Simulation summary

| compound | symmetry | system | theory | remark | result |
|---|---|---|---|---|---|
| A15 V3Sn | - | (001) plane strained biaxially by -0.5% | r²SCAN+SOC | - | electronic density of states near the Fermi level (within about 0.2 eV) 1.398 states/eV per atom; total energy per atom referenced to zero strain 0.707 meV/atom; mean in-plane stress σ_∥ (positive = tensile) -1.400 GPa |
| NaCl-type ZnSe | - | - | LDA | - | electronic density of states near the Fermi level (within about 0.2 eV) 0.353 states/eV per atom; Fermi velocity averaged over the Fermi surface 5.172 10⁵ m/s |
| AlSb | P63/mmc | - | PBEsol | - | electronic density of states near the Fermi level (within about 0.2 eV) 0.377 states/eV per atom; Fermi velocity averaged over the Fermi surface 7.823 10⁵ m/s |
| tetragonal Ni2As | P4/nmm | - | r²SCAN+rVV10 | - | electronic density of states near the Fermi level (within about 0.2 eV) 0.836 states/eV per atom |
| tetragonal RuCuGa2 | P4/mmm | - | PBEsol | - | electronic density of states near the Fermi level (within about 0.2 eV) 0.482 states/eV per atom; Fermi velocity averaged over the Fermi surface 5.451 10⁵ m/s; elastic modulus C11 270.6 GPa; elastic modulus C12 99.65 GPa; elastic modulus C13 152.9 GPa; elastic modulus C33 237.2 GPa |
| rhombohedral Sr2Pt3Sn | R-3m | with the lattice vectors of Sr2Rh3Sn | vdW-DF2 | - | electronic density of states near the Fermi level (within about 0.2 eV) 0.493 states/eV per atom |
| Nb2Ni3Co | R-3m | - | AM05 | - | electronic density of states near the Fermi level (within about 0.2 eV) 1.563 states/eV per atom |
| cubic V6PtMg | Pm-3 | - | r²SCAN+D3(BJ) | doubtful: the average over energy may be far from the value at the Fermi level itself, and can even change the other way | electronic density of states near the Fermi level (within about 0.2 eV) 1.105 states/eV per atom |
| orthorhombic Sr3PdAs4 | Immm | (001) plane strained biaxially by +2.4% | LDA | - | electronic density of states near the Fermi level (within about 0.2 eV) 0.274 states/eV per atom; total energy per atom referenced to zero strain 8.231 meV/atom; mean in-plane stress σ_∥ (positive = tensile) 2.096 GPa |
| tetragonal ordered Hf0.75Ti0.25C | P4/mmm | - | WC | - | electronic density of states near the Fermi level (within about 0.2 eV) 0.149 states/eV per atom |
| monoclinic Mg2ZnAl6 | C2/m | - | r2SCAN | - | electronic density of states near the Fermi level (within about 0.2 eV) 0.326 states/eV per atom |
| rhombohedral HfNbC | R3m | - | LDA | - | electronic density of states near the Fermi level (within about 0.2 eV) 0.640 states/eV per atom; Fermi velocity averaged over the Fermi surface 3.909 10⁵ m/s |
| orthorhombic Y2Cu2Sn | Cmmm | - | HSE06 | - | electronic density of states near the Fermi level (within about 0.2 eV) 0.558 states/eV per atom |
| ZrTiSnSe6 | P3m1 | - | LDA | - | electronic density of states near the Fermi level (within about 0.2 eV) 0.130 states/eV per atom |
| tetragonal NbW5Mo2 | I4/mmm | - | WC | - | electronic density of states near the Fermi level (within about 0.2 eV) 0.500 states/eV per atom |
| tetragonal Ir2InPb | P4/mmm | - | MS2 | - | electronic density of states near the Fermi level (within about 0.2 eV) 0.356 states/eV per atom; Fermi velocity averaged over the Fermi surface 7.233 10⁵ m/s |
| tetragonal Ba2VO4 | I4/mmm | - | PBEsol | - | electronic density of states near the Fermi level (within about 0.2 eV) 0.393 states/eV per atom; DOS spin polarization near E_F 82.85 %; G_H 55.97 GPa; Young's modulus (Voigt–Reuss–Hill average) 144.7 GPa; elastic modulus C11 209.0 GPa; elastic modulus C12 86.22 GPa |
| tetragonal Y2IrAuC | P4/mmm | - | r2SCAN | - | electronic density of states near the Fermi level (within about 0.2 eV) 0.286 states/eV per atom; orientationally averaged unscreened plasma frequency 4.320 eV; Drude plasma frequency for light polarized in the basal plane 4.184 eV; Drude plasma energy ħω_p along the c axis 4.580 eV; direction-averaged ρλ 18.53 10⁻¹⁶ Ω m²; ρλ perpendicular to the c-axis 20.41 10⁻¹⁶ Ω m² |
| trigonal HfTaGaC | P-3m1 | +1% biaxial strain parallel to (11-20), zero out-of-plane strain | r²SCAN+SOC | - | electronic density of states near the Fermi level (within about 0.2 eV) 0.288 states/eV per atom; total energy per atom referenced to zero strain 3.843 meV/atom; mean in-plane stress σ_∥ (positive = tensile) 4.037 GPa |
| SrRh2B2N | I4/mmm | at 2.5 GPa | LAK | - | electronic density of states near the Fermi level (within about 0.2 eV) 0.224 states/eV per atom |
| tetragonal Ta4Mo | I4/m | - | r2SCAN | - | electronic density of states near the Fermi level (within about 0.2 eV) 0.988 states/eV per atom; orientationally averaged unscreened plasma frequency 6.142 eV; Drude plasma frequency for light polarized in the basal plane 5.494 eV; Drude plasma energy ħω_p along the c axis 7.268 eV; direction-averaged ρλ 6.720 10⁻¹⁶ Ω m²; ρλ perpendicular to the c-axis 8.378 10⁻¹⁶ Ω m² |
| cubic MgHfPtZn | F-43m | (001) plane strained biaxially by -0.75% | HSE06 | - | electronic density of states near the Fermi level (within about 0.2 eV) 0.357 states/eV per atom; Fermi velocity averaged over the Fermi surface 5.028 10⁵ m/s; total energy per atom referenced to zero strain 0.730 meV/atom; mean in-plane stress σ_∥ (positive = tensile) -0.917 GPa |
| cubic IrRhZnAl | F-43m | (110) plane strained biaxially by -0.8% | HSE06 | - | electronic density of states near the Fermi level (within about 0.2 eV) 0.188 states/eV per atom; Fermi velocity averaged over the Fermi surface 12.10 10⁵ m/s; total energy per atom referenced to zero strain 2.371 meV/atom; mean in-plane stress σ_∥ (positive = tensile) -3.644 GPa |
| tetragonal LuCo2Ge2 | I4/mmm | +1.5% uniaxial deformation along [001] | r2SCAN | - | electronic density of states near the Fermi level (within about 0.2 eV) 0.421 states/eV per atom; total energy per atom referenced to zero strain 1.693 meV/atom; σ (uniaxial, tension positive) 2.652 GPa |